At the r2SCAN level, an extra Rh atom in amorphous LaAlO3 (charge +2, mean over cells' lowest sites) (remark: this method missed its lab check; a learned potential made the glass) shows a distance from Rh to its nearest atom of 2.02 Å.
According to r2SCAN, a single Rh interstitial in a-C:H with 36% H content (charge state -1, averaged over the lowest-energy site in each cell) (remark: this method missed its lab check; the glass is a bond-switching model) has a distance from Rh to its nearest atom of 1.98 Å.